formula; symmetry; system; theory; remark; result
bare Al(111) substrate; -; ordered monolayer of the thiol C11H25NS (R-SH → RS* + ½ H2, R = 11-aminoundecyl), surface density 4.84 molecules per nm², 1 in each cell; r2SCAN+rVV10 on rev-vdW-DF2 geometries; "this kind of calculation missed its lab check; such changes were mostly too negative; a thicker slab binds a little more weakly"; coating-induced work function change -1.43 eV
a 6-layer stack of BN in Ab Bc Ca Bc Ab Bc stacking; -; sites lettered from the bottom, anions in capitals; r2SCAN+rVV10; -; "vdW gap d_vdW between layers 1 and 2 from the bottom (atomic plane to atomic plane) 3.277 angstrom; vdW gap d_vdW between layers 2 and 3 from the bottom (atomic plane to atomic plane) 3.263 angstrom; vdW gap d_vdW between layers 3 and 4 from the bottom (atomic plane to atomic plane) 3.260 angstrom; vdW gap d_vdW between layers 4 and 5 from the bottom (atomic plane to atomic plane) 3.261 angstrom; vdW gap d_vdW between layers 5 and 6 from the bottom (atomic plane to atomic plane) 3.275 angstrom"
Al3Ni2; P-3m1, no. 164; Na diffusion via vacancies, substituting for Ni, as a complex with a vacant Ni site; r²SCAN; -; "μ(Na) at the transition state 0 μB; relaxation volume at the saddle point 12.8 Å^3; shortest Na-Al interatomic distance at the saddle point 2.62 angstrom; shortest Na-Ni interatomic distance at the saddle point 2.63 angstrom"
HF-driven Si-O bond-breaking step of Si(CH3)2-O within the low-k organosilicate model ring Si(CH3)2O(SiH2O), in water; -; extra explicit waters: 3, etchant: 1 M, mechanism: associative; r2SCAN-D4/SMD//B3LYP-D4; "this method missed its lab check; the change with temperature is unreliable; a structure keeps a stray imaginary mode"; lg(k/s⁻¹) per bond from Eyring theory at 80 °C and c(etchant) = 1 mol/L 6.7
monoclinic ZrO2; P21/c; Ir on Zr's site, charge -2, spin 1/2, about C1 symmetry, nucleus: Zr with 7 O at 2.05 to 2.22 Å, 3.58 Å from the atom with the most spin; DD-PBE0 on HSE06 geometries; "hardly checked against measurements for such a metal; this charge is never the stable one; the isotropic part lacks core polarization"; anisotropic component (A∥ − A_iso)/2 of the ⁹¹Zr hyperfine tensor -0.85 MHz
adsorbate-free Mo(110); -; band of the Mo-C stretch of C bonded to three Mo and O (one mode per cell) at the reacting site after the step Ru(dmbd)(CO)3 → Ru(dmbd)(CO)2* + CO* (dmbd = 2,3-dimethylbutadiene), cell area 1.1 nm²; r2SCAN+rVV10; the product may have lower forms; "average length of the stretching bonds 2.165 angstrom; Cartesian force constant of the bonded pair projected onto the bond axis 7.6 eV/Å²; weight of the assigned motion in the band 60 %"
zinc-blende gallium arsenide; -; Ir in an interstitial position, charge +2, spin 1/2, about Cs symmetry, nucleus: As with 4 Ga at 2.45 to 2.46 Å, 6.19 Å from the atom with the most spin, mean of 2 alike; HSE06; -; "⁷⁵As nuclear quadrupole coupling constant 10.2 MHz; asymmetry of the EFG tensor 0.58; atomic spin population (Voronoi partitioning) 0.019 electrons; N_s↑ − N_s↓ in the atom's PAW sphere 0.002 electrons; atomic p spin population ρ_p (PAW sphere) 0.009 electrons"
O vacancy plus H close to the interface between Al2SiO5 and the (0001) face of GaN; -; depth 0.8 Å in a-Al2SiO5 from interface 1 with the Ga face (0001) of GaN; HSE06; "one site in one model; one charge is only metastable; the passivant doesn't stay bonded at the defect; this method missed its lab check"; "ε(+3/+2) − E_VBM, GaN 4.11 eV; ε(+2/+1) − E_VBM, GaN -0.35 eV"
hexagonal La2O3; P-3m1; interstitial Ca, in the lowest form on its migration path; PBEsol; not checked against measurements; "P_min (q = +2, E_F at VBM), lowest principal value of the elastic dipole tensor P_ij (P > 0 for expansion) 9.3 eV; intermediate principal component of the defect elastic dipole in charge state +2, Fermi energy at the valence-band maximum, positive for a defect that expands the host 10.6 eV; highest principal component of the elastic dipole tensor, P_max (charge state +2, Fermi level at the valence band maximum, positive for expansion of the host) 10.6 eV"
orthorhombic Pca2_1 Hf0.5Zr0.5O2:Mg (3.12% of cation sites) with compensating vacancies on 1.56% and additional uncompensated vacancies on 1.56% of the O sites; -; cell and ions relaxed to zero stress, single Zr16Hf15MgO62 SQS cell; r2SCAN+rVV10; -; "average Born effective charge of Mg 2.28 e; average Born effective charge of Hf 5.25 e; average Born effective charge of Zr 5.17 e; average Born effective charge of O -2.64 e"
α-cristobalite SiO2(101) with 4.9 single silanols per nm²; -; "reaction O-Y(C5H5)2* + H2O → O-Y(C5H5)(OH)* + CpH (co-reactant's ligand exchange; following O-H* + YCp3 → O-Y(C5H5)2* + CpH; the grafted Y is bonded to one O and one OH of the surface), 1.63 nm² cell"; r2SCAN+rVV10; "not checked against measurements; includes a rearrangement of the surface"; ΔE_ads of the pre-reaction complex (negative when bound) -1.04 eV
gaseous Ba(OH)2; -; name: dihydroxobarium; G0W0@ωB97X-D3(BJ)//ωB97X-D3(BJ); -; vertical ionization energy from occupied level 1 (counted from the HOMO, degenerate levels as one) 9.1 eV
In2O3 in the amorphous phase; -; "In atom (bonded to 5 O and 1 H; to 6 O without the defect; 2.28 Å from the defect) at an O vacancy holding one H (charge +1; as H on metal; the missing O was bonded to 4 In; nearest metals In at 2.2 Å, In at 2.3 Å, In at 2.3 Å, In at 2.6 Å and In at 3.9 Å)"; HSE06 on r2SCAN geometries; "such values missed their lab check, which had only other elements; a learned potential made the glass"; nuclear quadrupole interaction constant C_Q(¹¹⁵In) -233 MHz
amorphous indium zinc oxide with an atomic In:Zn ratio of 2:1; -; "O atom (bonded to 2 In and 1 Zn; to 3 In and 1 Zn without the defect; 1.89 Å from the defect) at an O vacancy (charge +2; the missing O was bonded to 2 In and 1 Zn; nearest metals In at 2.1 Å, Zn at 2.4 Å, In at 3.0 Å, Zn at 3.0 Å and In at 3.2 Å)"; r²SCAN; "not checked against measurements; a learned potential made the glass; includes a lasting rearrangement of the glass; without the cell's charged background, about 0.2 eV higher per unit of positive charge; with the core hole its sign may differ"; "initial-state O 1s core-level binding energy shift relative to the O average in the defect-free film -0.01 eV; O 1s BE shift (initial state only, same atom, defective minus pristine) -0.16 eV"
CuCl2 (001) surface; -; reaction Cu(CF3COO)2* → Cu vacancy + Cu(CF3COO)2(g) at a top Cu atom (originally bonded to 4 Cl), 1.67 nm² surface cell; r2SCAN+rVV10; "not checked against measurements; a lower magnetic state may exist"; energy required for desorption of the etch product 2.72 eV
Al(N(CH3)2)3 adsorbed on Al/Ni-terminated NiAl(110) precovered with 12.2 Al per nm²; -; surface cell area 1.64 nm²; r2SCAN+rVV10//rev-vdW-DF2; the same calculation in rev-vdW-DF2 missed its lab check on clean surfaces; "binding energy to the surface (negative if bound) -2.70 eV; change in adsorbate binding energy from the clean surface (positive = weakened, negative = strengthened) 0.06 eV"
4H-silicon carbide; -; B at the C position adjacent to a Si vacancy, hk configuration, Si(h) and C(k) sites, total magnetic moment 2 μ_B for q = -1 and 1 μ_B for q = -2; HSE06; "the same atoms are lower as another defect; such energies were too low in their lab check"; "photon energy of vertical emission on electron capture at charge -1, if radiative 0.44 eV; vertical photoionisation energy for electron release from charge state -2 1.11 eV; vertical luminescence energy for valence-band hole capture, initial defect charge -2 2.03 eV; optical ionization energy (vertical) for hole detrapping from charge -1 2.70 eV"
interstitial Hf in amorphous Ti38B25N37; -; largest interstitial voids as initial sites, relaxed, arithmetic mean over sites; PBEsol on r2SCAN geometries; "the same calculation in r2SCAN missed its lab check; a learned potential made the glass; some hops don't start from their lowest state; single hops understate the barrier to diffusion"; "minimum single-hop barrier 1.96 eV; solution energy at the saddle point of the lowest-barrier hop, relative to bulk Hf 0.18 eV"
reaction Al(C2H5)2(dmap)* → Al(C2H5)2* + dmap* on Al/Cu-terminated θ-CuAl2(101); -; dmap: 1-dimethylamino-2-propoxide; harmonic transition-state theory on r2SCAN+rVV10//rev-vdW-DF2; the same calculation in rev-vdW-DF2 missed its lab check on barriers; "base-10 logarithm of the forward reaction rate constant in s⁻¹ at 200 °C 3.6; base-10 logarithm of the forward reaction rate constant in s⁻¹ at 300 °C 5.2; base-10 logarithm of the forward reaction rate constant in s⁻¹ at 400 °C 6.3; base-10 logarithm of the per-site reverse rate constant in s⁻¹ at 300 °C and unit coverages 5.9; log10 of the reaction probability per gas-surface collision at 300 °C 0.0"
reaction Ni(Me-amd)2(g) + 4 NH3(g) → Ni(s) + 8 HCN(g) + 11 H2(g); -; Me-amd: N,N'-dimethylacetamidinate; r2SCAN+rVV10//rev-vdW-DF2; this method missed its lab check, putting depositions too far uphill; "ΔE_el for the reaction 16.99 eV; free energy change of the reaction at 200 °C, 1 bar of each gas 5.21 eV; free energy change of the reaction at 300 °C, 1 bar of each gas 3.33 eV; free energy change of the reaction at 400 °C, 1 bar of each gas 1.42 eV"
c-boron phosphide; -; Pd at the B position; r²SCAN; the spin is unsure; "N_unpaired (q = +2) 1; N_unpaired (q = +1) 0.0; N_unpaired (q = 0) 1; N_unpaired (q = -1) 0.0; μ_Pd in the PAW sphere at defect charge state q = +2 0.23 μB; μ_Pd in the PAW sphere at defect charge state q = 0 0.24 μB"
amorphous indium zinc oxide with an atomic In:Zn ratio of 1:5; -; Zn atom (bonded to 4 O at 1.89 to 2.06 Å), pristine, quenched model 4; r²SCAN; "such values missed their lab check; a learned potential made the glass"; "⁶⁷Zn NMR quadrupolar coupling parameter C_Q 31.4 MHz; asymmetry η_Q of the quadrupole coupling tensor 0.36"
cleavage of one Al–N(CH3)2 bond in adsorbed Al(N(CH3)2)3 to give Al(N(CH3)2)2* + N(CH3)2* on the Al-terminated RuAl(100) slab precovered by 5.0 Cl atoms per nm²; -; surface cell area 1.61 nm²; harmonic transition-state theory on RPBE//rev-vdW-DF2; "the layer rearranges into a higher form than its reference, and a lower one may exist; may be too fast, as any rise to the separated fragments isn't counted"; "base-10 logarithm of the forward reaction rate constant in s⁻¹ at 200 °C -6.0; base-10 logarithm of the forward reaction rate constant in s⁻¹ at 300 °C -2.7; base-10 logarithm of the forward reaction rate constant in s⁻¹ at 400 °C -0.4"
2H-molybdenum ditelluride; P63/mmc, no. 194; Sn at the Mo position; DD-RSH-CAM; this charge state isn't settled; "nearest-neighbour Sn–Te distance, charge state -2 2.84 angstrom; Sn dopant offset from the lattice site at q = -2 0.20 angstrom"